DFT results

Formula & System & Method & Remark & Mean linear lattice strain if the cell were freed [%] & Linear lattice strain per dopant density [Å³] & Calculated change in the band gap from the dopants' lattice strain alone [eV] \\
\hline
F-43m BP with [S_P] = 1.3×10²¹ cm⁻³ (3.12% of P sites) & periodic array of neutral dopants, at the undoped r2SCAN lattice & DFT-r2SCAN & not checked against measurements & -0.028 & -0.21 & -0.001 \\
F-43m GaP with [Cd_Ga] = 1.5×10²¹ cm⁻³ (6.25% of Ga sites) & periodic array of neutral dopants, at the undoped r2SCAN lattice & DFT-r2SCAN & not checked against measurements & 0.432 & 2.80 & 0.022 \\
In-substituted cubic ZnS (F-43m) ([In] = 8.0×10²⁰ cm⁻³, 3.12% of Zn sites) & periodic array of neutral dopants, at the undoped r2SCAN lattice & DFT-r2SCAN & not checked against measurements & 0.494 & 6.19 & -0.069 \\
BP (F-43m) with C on 3.12% of the B sites (1.3×10²¹ cm⁻³) & periodic array of neutral dopants, at the undoped r2SCAN lattice & DFT-r2SCAN & not checked against measurements & -0.213 & -1.59 & -0.009 \\